Simulation summary

Within TASK on r2SCAN geometries, Zn-doped 3C-SiC (F-43m, 7.6×10²⁰ cm⁻³, 1.56% of C sites substituted) (periodic array of neutral dopants, at the undoped r2SCAN lattice, no spin-orbit coupling) (remark: not checked against measurements) is found to have a zinc character of the conduction band edge of 1.9 % and an energy of the minority-spin conduction band edge relative to the majority-spin edge of 0.023 eV.
Fe on Ni's site in Ni3Si (space group Pm-3m) (rich limits set by the pure elements or spontaneous vacancies, ignoring other compounds) was studied in PBEsol on r2SCAN geometries (remark: not checked against measurements), where its solution energy of Fe under Ni-rich conditions, relative to bulk Fe equals 0.61 eV and its solution energy of Fe under Si-rich conditions, relative to bulk Fe equals -0.09 eV.
Within TASK on r2SCAN geometries, α-Ga2O3 in space group R-3c with Cl on 1.04% of its O sites, N(Cl) = 6.5×10²⁰ cm⁻³ (periodic array of neutral dopants, at the undoped r2SCAN lattice, no spin-orbit coupling) (remark: the same calculation in HSE06 missed its lab check) is found to have a conductivity effective mass along c (pristine host, rigid-band model, same electron density) of 0.401 m_e and a rigid-band optical mass m*_opt perpendicular to c of the undoped crystal at matched electron density of 0.382 m_e.
An O atom (bonded to 2 In, 1 Ga and 1 Zn; 3.04 Å from the defect) at interstitial H (charge -1; as a hydroxyl; nearest metals Zn at 2.5 Å, Zn at 2.6 Å, Ga at 2.6 Å, Zn at 2.7 Å and Zn at 3.0 Å) in In-Ga-Zn oxide (amorphous, 5:1:6 metal atomic ratio) was studied in HSE06 on r2SCAN geometries (remark: such values missed their lab check; a learned potential made the glass; it may ionize in a larger cell; metals trap two of the electrons, and in HSE06 such forms are almost never as stable as charge +1; includes a lasting rearrangement of the glass), where its ¹⁷O quadrupolar coupling constant C_Q equals 2.77 MHz.
Within r2SCAN meta-GGA, titanium replacing silicon (Ti_Si) in Pd2Si (space group P-62m) (the lowest of the inequivalent sites) is found to have a Ti Bader charge of 1.55 e, an atomic magnetic moment of titanium of 0 μB, a relaxation volume ΔV_rel of 4.8 Å^3 and a minimum Ti-Pd distance of 2.48 Å.
Within HSE06 on r2SCAN geometries, an O atom (bonded to 3 In; 3.87 Å from the defect) at an O vacancy (charge +2; the missing O was bonded to 1 In and 2 Ga; nearest metals Ga at 2.6 Å, In at 2.7 Å, In at 2.9 Å, Ga at 2.9 Å and Ga at 3.5 Å) in amorphous In-Ga oxide (In:Ga = 2:1) (remark: such values missed their lab check; a learned potential made the glass; includes a lasting rearrangement of the glass) is found to have a ¹⁷O quadrupolar coupling constant C_Q of 4.53 MHz.
A Ga atom (bonded to 4 O; 3.76 Å from the defect) at an O vacancy (charge 0; the missing O was bonded to 1 Ga and 2 Zn; nearest metals Ga at 1.5 Å, Zn at 1.6 Å, Zn at 1.7 Å, Zn at 3.5 Å and Zn at 3.6 Å) in Ga-Zn-O in the amorphous phase (Ga:Zn at. ratio 1:1) was studied in r2SCAN meta-GGA (remark: not checked against measurements; a learned potential made the glass; with the core hole its sign may differ), where its initial-state chemical shift of the Ga 1s binding energy from its mean in the defect-free film equals -0.08 eV and its Ga 1s binding energy shift in the initial-state approximation, relative to the same atom without the defect equals -0.07 eV.
Within ωB97M-V//ωB97X-D3(BJ), the gas-phase dissociative ionization e⁻ + Sc(NH2)(OiPr)2 → Sc(NH2)(OiPr) + OiPr⁺ (rearranged) + 2 e⁻ (remark: not checked against measurements) is found to have a minimum energy thermochemically required for the reaction at 0 K of 10.63 eV.
Al on Ga's site next to a vacancy of Ga in wurtzite GaN (space group P63mc) (net spin 3 μB at charge 0 and 2 μB at charge -1) was studied in HSE06 hybrid DFT (remark: the spin is unsure; such energies were too low in their lab check), where its vertical emission energy for recombination of a conduction band electron with the defect in charge state 0 equals 1.36 eV, its vertical photoionization energy for electron emission from charge state -1 equals 2.31 eV, its vertical emission energy for recombination of a valence band hole with the defect in charge state -1 equals 0.91 eV and its vertical photoionisation energy for hole release from charge state 0 equals 1.85 eV.
Within ωB97M-V/C-PCM//B3LYP-D4, the aqueous cleavage of the Ti-N bond of Ti(NH2)3-NHTi(NH2)3 (a cluster model of a nitrogen-rich nitride of Ti) by HF with H3O⁺ (3 further explicit waters, etchant at 1 mol/L, its parts already together, a path on which the metal first binds the new group) (remark: this method missed its lab check; the change with temperature is unreliable; the metal has fewer neighbors than in many solids, so may react far more easily than its film; the metal may hold too few waters; ωB97M-V's barriers on metals are below measured ones; forms with a further bridge, which can be much lower, were left out) is found to have a per-bond log10 TST rate (rate in s⁻¹) for 1 M preassociated etchant at T = 80 °C of 5.1.
Within r2SCAN meta-GGA, HfO2 (polar orthorhombic Pca2₁) doped with Gd on 6.25% of the cation sublattice and charge-balanced by vacancies on 1.56% of O sites ((001) film at 0% biaxial strain, one quasi-random Hf30Gd2O63 cell, uniform polarization reversal through the tetragonal structure) (remark: the same calculation in r2SCAN+rVV10 missed its lab check; real films switch at far lower fields) is found to have an intrinsic coercive field from max. dE/dP along the path, forward switching of 14.3 MV/cm and an intrinsic coercive field from the maximum slope of the switching path, backward of 12.0 MV/cm.
The band of the Si-O stretch of OH bonded to Si (mixed with the motion of the slab's own bonds; the lower in wavenumber of 2 such; one mode per cell) at the reacting site after the step O-Ru(C5H5)* + H2O → O-Ru(OH)* + CpH (earlier: RuCp2 binds at O-H and loses Cp as CpH) on low-cristobalite SiO2(101) (single-silanol coverage: 4.9 nm⁻²) (1.6 nm² cell) was studied in rev-vdW-DF2 (remark: such values missed their lab check in r2SCAN+rVV10; the product may have lower forms), where its ν̃_harm equals 919 cm^-1.
A Zn atom (bonded to 4 O; 3.54 Å from the defect) at an O vacancy holding two H (charge 0; as two H on metals; the missing O was bonded to 1 In and 3 Zn; nearest metals Zn at 1.9 Å, Zn at 2.0 Å, In at 2.1 Å, Zn at 2.7 Å and Zn at 2.9 Å) in In-Zn-O in the amorphous phase (In:Zn at. ratio 1:2) was studied in r2SCAN meta-GGA (remark: such values missed their lab check; a learned potential made the glass), where its electric quadrupole interaction constant C_Q(⁶⁷Zn) equals 33.9 MHz and its EFG tensor asymmetry equals 0.43.
Rh interstitial in a-Ga2O3 (charge -1, mean over cells' lowest sites) was studied in r2SCAN meta-GGA (remark: this method missed its lab check; a learned potential made the glass; charge or spin leaves the guest in some cells), where its dNN of Rh equals 1.96 Å.
the elementary step CH* → C* + H* on Ti5Si3(0001) (Si/Ti-terminated) was studied in r2SCAN+rVV10//rev-vdW-DF2 (remark: the same calculation in rev-vdW-DF2 missed its lab check; run without spin, with rev-vdW-DF2's change with spin added; the program warned about an electronic state), where its ETS − EIS, with the adsorbed reactant as initial state equals 0.92 eV.
Within RPBE//rev-vdW-DF2, HCOOH* → HCO* + OH* on Ru(0001) precovered with 9.8 O atoms/nm² (1.02 nm² cell) (remark: not checked against measurements) is found to have an energy of reaction with all species adsorbed separately of 1.04 eV.